{"compound": "Cu₆NbO₈", "space_group": "Fm-3m", "method": "r2SCAN", "unit-cell parameter a [Å]": 9.137}
{"compound": "barium magnesium fluoride", "space_group": "Cmc2₁", "system": "(010) surface plane, 21.9 Å film", "method": "HSE12", "EA [eV]": 0.76}
{"compound": "Sc₂Sb₂Se₃S₃", "space_group": "Pm", "method": "rVV10", "mean atomic volume [A^3/atom]": 25.6}
{"compound": "Mg₂RhIn₃", "space_group": "Pmma", "system": "neutral interstitial N (Nᵢ), 24-atom cell, from the pure elements", "method": "r2SCAN", "formation energy E_f [eV]": 1.35}
{"compound": "TiPt8", "space_group": "I4/mmm", "system": "Li substituting for Pt (next to 11 Pt and 1 Ti), 12.5% Li", "method": "rev-vdW-DF2", "density of states within about 0.4 eV of the Fermi energy [states/eV per atom]": 0.719}
{"compound": "orthorhombic YPdAl", "system": "(001) surface plane, 7.7 Å film", "method": "r2SCAN", "surface energy γ [J/m^2]": 1.52}
{"compound": "HfZr₂S₂Te₃Se", "space_group": "Cm", "method": "HISS", "remark": "doubtful", "calculated band gap [eV]": 0.53}
{"compound": "MoReS3Te", "space_group": "Pm", "system": "neutral Li interstitial, 24-atom cell", "method": "optB88-vdW", "density of states within about 0.4 eV of the Fermi energy [states/eV per atom]": 0.441}
{"compound": "In₇AlP₆As₂", "space_group": "R3m", "system": "neutral In vacancy (VIn) (site 6 of 7), 48-atom cell, from the pure elements", "method": "r2SCAN+rVV10", "remark": "doubtful: it includes the strain energy of another functional's geometry", "formation energy E_f [eV]": 3.59}
{"compound": "In₂Al₃P₄Sb", "space_group": "R3m", "method": "r2SCAN", "reciprocal of the direction-averaged inverse hole effective mass [m_e]": 0.286}
{"compound": "NaSrCuF₆", "space_group": "P312", "system": "neutral F vacancy (VF), 27-atom cell, from the pure elements", "method": "GAM", "remark": "doubtful: it includes the strain energy of another functional's geometry", "formation energy E_f [eV]": 1.72}
{"compound": "Hg2Zn6S6TeSe", "space_group": "Pm", "method": "Stillinger-Weber (force field)", "S-wave velocity of the polycrystalline material [km/s]": 2.216, "Debye characteristic temperature from elastic data [K]": 263.6}
{"compound": "Zr₆FeAs₂", "space_group": "P31m", "system": "Ge on the As site (GeAs), 1 in 6", "method": "PBEsol", "substitution energy [eV]": 0.78}
{"compound": "PbFCl-type zirconium oxysulfide", "system": "neutral Zr vacancy (VZr), 24-atom cell", "method": "HSE06", "remark": "doubtful", "M_tot per cell [Bohr magnetons]": 0.500, "maximum local spin moment [Bohr magnetons]": 0.448}
{"compound": "ZrTi₄Mn", "space_group": "C2/m", "system": "(110) surface plane, 7.8 Å film", "method": "PBEsol", "remark": "doubtful: the cells may differ in a second way, such as a distortion that only some of them made, so their differences needn't come from the stated change", "density of states within about 0.2 eV of the Fermi energy [states/eV per atom]": 1.442}
{"compound": "BaIrGa₂", "space_group": "R-3m", "system": "(11-20) surface plane, 4.3 Å film", "method": "HSE06", "remark": "doubtful: it includes the strain energy of another functional's geometry", "surface energy γ [J/m^2]": 0.80}